Calculated properties

Formula & Symmetry & System & Functional & Density of states N(E) averaged over approximately E$_F$ ± 0.4 eV [states/eV per atom] \\
\hline
Ca$_2$MgCu$_4$Si$_3$ & No. 115 & - & r2SCAN meta-GGA & 0.366 \\
GaSi$_3$Sn$_4$Bi$_4$ & No. 8 & - & HSE06 hybrid DFT & 0.392 \\
Sr3Au9Ag2 & C2/m & Zn substituting for Au (8-fold site), 1 in 18 & r2SCAN meta-GGA & 0.276 \\
NiCu$_2$Zn$_3$ & No. 164 & Ag-for-Cu substitution (Ag$_\text{Cu}$) (site 3 of 3), site fraction 1/12 & MS-B86bl & 0.349 \\
ordered Hf$_{0.5}$Ti$_{0.5}$Cr$_2$ & No. 216 & neutral Cr-on-Ti antisite defect (Cr$_\text{Ti}$), supercell of 24 atoms & HSE06 hybrid DFT & 0.414 \\
BaMg2Sn2 & P4/nmm & - & GGA-PBEsol & 0.283 \\
Ti$_3$NiAl$_6$ & No. 38 & - & AM05 & 0.752 \\
Zr2Ta2MoC5 & Cm & B substituting for C (next to 6 Ta), 1 in 15 & HISS+SOC & 0.217 \\